Simulation summary

With the study of a defect (r2SCAN, along one configuration coordinate), we obtain for Rh on Hf's site in Hf(CN2)2 (Pbcn) a defect luminescence FWHM at room temperature of 0.56 eV and a defect electron-phonon coupling strength (Huang-Rhys S) of 3.5. Calculations on an As_N center in rhombohedral MgB9N (R-3m) with the study of a defect (r2SCAN, along one configuration coordinate) yield a defect luminescence FWHM at room temperature of 0.44 eV and a defect electron-phonon coupling strength (Huang-Rhys S) of 10.0.